First-principles data

According to r²SCAN+rVV10, tricarbonyl(1,3-cyclohexadiene)ruthenium adsorbed on Mo(110), with half a layer of O in threefold hollows (2×1) (associative (non-dissociative) adsorption at 0.89 nm⁻²) (remark: a bond of the surface opens) has a largest change in Ru-C bond length on adsorption of 0.132 Å and a largest change in C-C bond length on adsorption of -0.033 Å.